Computed values

Within time-dependent r2SCAN, Re7Ir in P-3m1 is found to have a main peak position of the TDDFT energy-loss function of 29.0 eV. Within time-dependent r2SCAN, aluminum monosulfide in Pnnm is found to have a main peak position of the TDDFT energy-loss function of 17.1 eV. WIr2B6 in Cmcm was studied in time-dependent r2SCAN, where its main peak position of the TDDFT energy-loss function equals 26.8 eV. Within time-dependent r2SCAN, K5Sr2O2 in P4/mmm is found to have a main peak position of the TDDFT energy-loss function of 2.8 eV. Be2Si3C4 in P-4m2 was studied in time-dependent r2SCAN, where its main peak position of the TDDFT energy-loss function equals 22.8 eV. Within time-dependent r2SCAN, Cu4ZnFeGe2S8 in Amm2 is found to have a main peak position of the TDDFT energy-loss function of 19.7 eV. Ru2Ir3 in R-3m was studied in time-dependent r2SCAN, where its main peak position of the TDDFT energy-loss function equals 33.3 eV. ReRuP in Pnma was studied in time-dependent r2SCAN, where its main peak position of the TDDFT energy-loss function equals 27.1 eV. MgBeSiS4 in I-4 was studied in time-dependent r2SCAN, where its main peak position of the TDDFT energy-loss function equals 19.5 eV. Within time-dependent r2SCAN, NiIr2 in Pnma is found to have a main peak position of the TDDFT energy-loss function of 31.9 eV. Within time-dependent r2SCAN, ReRuB4 in Pmma is found to have a main peak position of the TDDFT energy-loss function of 27.4 eV. Li2LaAlS4 in I-42m was studied in time-dependent LDA, where its main peak position of the TDDFT energy-loss function equals 18.5 eV. WRe8C in R3m was studied in time-dependent r2SCAN, where its main peak position of the TDDFT energy-loss function equals 28.3 eV. MoRuIrB6 in Ama2 was studied in time-dependent r2SCAN, where its main peak position of the TDDFT energy-loss function equals 26.5 eV.